Ca9In4H (I4/m)
functional: DFT-r2SCAN
real part of the dielectric function at 633 nm: -6.3
Im(ε) at 633 nm: 14

La12Co5Rh (C2/m)
functional: r²SCAN+rVV10
net magnetization: 0.05 μB/atom

Cs2Hg2PdCl8 (C2/m)
functional: r²SCAN+rVV10
per-atom electron population of the occupied Cl(3p) states: 5.5
band center ε_3p − E_VBM of occupied Cl states: -2.30 eV

RhSe4 (P21/c)
functional: r²SCAN+rVV10
average Bader charge of Rh: 0.30 e
average Bader charge of Se: -0.07 e